First-principles data

Co<sub>2</sub>FeAl (space group Fm-3m), Si<sub>Al</sub> defect, 1/8 substitution by HSEsol → net spin moment of the cell 41 μB, largest spin moment on one atom 3.182 μB
In<sub>3</sub>SeF<sub>7</sub> (space group P3m1) by rVV10 (remark: doubtful) → hole mass (harmonic mean over directions) 2.946 m_e